Simulation summary

1. W replacing Ga near the interface of an amorphous SiO2 layer on amorphous InGaZnO4, 2.7 Å into the a-InGaZnO4 from interface 1: DFT (r2SCAN) (remark: one site in one model; shallow levels aren't counted; includes a wider rearrangement of the stack) stable charge across the gap of amorphous InGaZnO4 3 e